{"formula": "gas-phase dissociative electron attachment e⁻ + TiH(iPr)3 → Ti(iPr)3⁻ (rearranged) + H", "xc": "r²SCAN-D4//ωB97X-D3(BJ)", "remark": "not checked against measurements", "thermochemical reaction threshold ΔE(0 K) [eV]": 2.50}
{"formula": "the gas-phase dissociative ionization e⁻ + Pt(CO)3(CNMe) → Pt(CO)2(CNMe)⁺ + CO + 2 e⁻", "case": "CNMe: methyl isocyanide", "xc": "PBE0-D3(BJ)//ωB97X-D3(BJ)", "remark": "not checked against measurements", "thermochemical reaction threshold ΔE(0 K) [eV]": 8.20}
{"formula": "gas-phase dissociative ionization e⁻ + InMe3(SMe2) → InMe2(SMe2) + CH3⁺ + 2 e⁻", "xc": "CCSD(T)//ωB97X-D3(BJ)", "remark": "not checked against measurements", "thermochemical reaction threshold ΔE(0 K) [eV]": 12.63}
{"formula": "the gas-phase ion-pair formation e⁻ + Hf(OMe)4(PMe3) → Hf(OMe)4⁻ + PMe3⁺ + e⁻", "xc": "PBE0-D3(BJ)//ωB97X-D3(BJ)", "remark": "not checked against measurements", "thermochemical reaction threshold ΔE(0 K) [eV]": 8.81}
{"formula": "the gas-phase ion-pair formation e⁻ + Ti(OtBu)4 → Ti(OtBu)3⁺ + OtBu⁻ + e⁻", "xc": "PBE0-D3(BJ)//ωB97X-D3(BJ)", "remark": "not checked against measurements", "thermochemical reaction threshold ΔE(0 K) [eV]": 8.60}
{"formula": "gas-phase dissociative ionization e⁻ + HfCp(NMe2) → HfCp + NMe2⁺ (rearranged) + 2 e⁻", "xc": "PBE0-D3(BJ)//ωB97X-D3(BJ)", "remark": "not checked against measurements", "thermochemical reaction threshold ΔE(0 K) [eV]": 9.66}
{"formula": "gas-phase dissociative electron attachment e⁻ + Mo(NCMe)2 → Mo(NCMe)⁻ + MeCN", "case": "NCMe: acetonitrile", "xc": "ωB97M-V//ωB97X-D3(BJ)", "remark": "not checked against measurements; a ground state's spin is unsure", "thermochemical reaction threshold ΔE(0 K) [eV]": 1.08}
{"formula": "gas-phase ion-pair formation e⁻ + Ti(NMe2)(OH)3 → Ti(OH)3⁻ + NMe2⁺ (rearranged) + e⁻", "xc": "B2GP-PLYP-D3(BJ)//ωB97X-D3(BJ)", "remark": "not checked against measurements", "thermochemical reaction threshold ΔE(0 K) [eV]": 8.69}
{"formula": "gas-phase dissociative ionization e⁻ + MgCp(SiH3) → Mg(SiH3)⁺ + Cp + 2 e⁻", "xc": "r²SCAN-D4//ωB97X-D3(BJ)", "remark": "not checked against measurements", "thermochemical reaction threshold ΔE(0 K) [eV]": 10.11}
{"formula": "gas-phase dissociative electron attachment e⁻ + Ti(OMe)4(SMe2) → Ti(OMe)3(SMe2) + OCH3⁻", "xc": "B2GP-PLYP-D3(BJ)//ωB97X-D3(BJ)", "remark": "not checked against measurements", "thermochemical reaction threshold ΔE(0 K) [eV]": 2.62}
{"formula": "the gas-phase dissociative ionization e⁻ + VH(NHMe)3 → V(NHMe)3 + H⁺ + 2 e⁻", "xc": "PBE0-D3(BJ)//ωB97X-D3(BJ)", "remark": "not checked against measurements", "thermochemical reaction threshold ΔE(0 K) [eV]": 15.96}
{"formula": "the gas-phase dissociative ionization e⁻ + Cr(CO)5(CNMe) → Cr(CO)5 + CNMe⁺ + 2 e⁻", "case": "CNMe: methyl isocyanide", "xc": "r²SCAN-D4//ωB97X-D3(BJ)", "thermochemical reaction threshold ΔE(0 K) [eV]": 13.14}
{"formula": "gas-phase dissociative electron attachment e⁻ + GaCl2(NEtMe) → GaCl2 + NEtMe⁻", "xc": "CCSD(T)//ωB97X-D3(BJ)", "remark": "not checked against measurements", "thermochemical reaction threshold ΔE(0 K) [eV]": 2.70}
{"formula": "gas-phase dissociative ionization e⁻ + Ti(vinyl)(NMe2)3 → Ti(vinyl)(NMe2)2⁺ + NMe2 + 2 e⁻", "xc": "ωB97M-V//ωB97X-D3(BJ)", "remark": "not checked against measurements", "thermochemical reaction threshold ΔE(0 K) [eV]": 9.19}
{"formula": "gas-phase dissociative ionization e⁻ + ScH(iPr)2 → Sc(iPr)2⁺ (rearranged) + H + 2 e⁻", "xc": "PBE0-D3(BJ)//ωB97X-D3(BJ)", "remark": "not checked against measurements", "thermochemical reaction threshold ΔE(0 K) [eV]": 7.87}
{"formula": "gas-phase dissociative ionization e⁻ + AsCl2(OtBu) → AsCl(OtBu)⁺ + Cl + 2 e⁻", "xc": "CCSD(T)//ωB97X-D3(BJ)", "remark": "not checked against measurements", "thermochemical reaction threshold ΔE(0 K) [eV]": 10.69}
{"formula": "the gas-phase dissociative ionization e⁻ + C5Me5H → C5Me5⁺ + H + 2 e⁻", "case": "parent molecule: pentamethylcyclopentadiene", "xc": "CCSD(T)//ωB97X-D3(BJ)", "thermochemical reaction threshold ΔE(0 K) [eV]": 10.36}
{"formula": "gas-phase dissociative electron attachment e⁻ + AlMe2(NC4H8) → AlMe2 + NC4H8⁻", "case": "ligand: pyrrolidino", "xc": "CCSD(T)//ωB97X-D3(BJ)", "remark": "not checked against measurements", "thermochemical reaction threshold ΔE(0 K) [eV]": 3.51}
{"formula": "the gas-phase ion-pair formation e⁻ + YPhCl2 → YPhCl⁺ + Cl⁻ + e⁻", "xc": "B2GP-PLYP-D3(BJ)//ωB97X-D3(BJ)", "remark": "not checked against measurements", "thermochemical reaction threshold ΔE(0 K) [eV]": 7.66}
{"formula": "gas-phase dissociative ionization e⁻ + YEt2(OH) → YEt2 + OH⁺ + 2 e⁻", "xc": "ωB97M-V//ωB97X-D3(BJ)", "remark": "not checked against measurements", "thermochemical reaction threshold ΔE(0 K) [eV]": 18.59}
{"formula": "gas-phase dissociative ionization e⁻ + Si(OH)(OEt)2 → Si(OH)(OEt)⁺ + OEt + 2 e⁻", "xc": "CCSD(T)//ωB97X-D3(BJ)", "remark": "not checked against measurements; a structure keeps a stray imaginary mode", "thermochemical reaction threshold ΔE(0 K) [eV]": 11.56}
{"formula": "gas-phase dissociative electron attachment e⁻ + TaCl4(hfac) → TaCl3(hfac) + Cl⁻", "case": "hfac: hexafluoroacetylacetonato", "xc": "ωB97M-V//ωB97X-D3(BJ)", "remark": "not checked against measurements", "thermochemical reaction threshold ΔE(0 K) [eV]": -0.25}
{"formula": "gas-phase dissociative electron attachment e⁻ + ScH(iPr)2 → Sc(iPr)2 + H⁻", "xc": "B2GP-PLYP-D3(BJ)//ωB97X-D3(BJ)", "remark": "not checked against measurements", "thermochemical reaction threshold ΔE(0 K) [eV]": 2.72}
{"formula": "gas-phase dissociative ionization e⁻ + SiCl3(iPr-amd) → SiCl3⁺ + iPr-amd + 2 e⁻", "case": "iPr-amd: N,N'-diisopropylacetamidinato", "xc": "ωB97M-V//ωB97X-D3(BJ)", "remark": "not checked against measurements", "thermochemical reaction threshold ΔE(0 K) [eV]": 12.12}